First-principles data

According to r2SCAN+rVV10, a 2D sheet of γ-HAlO$_{2}$ (space group Cmc2$_{1}$) (1 layer) has an ionization potential of 6.02 eV.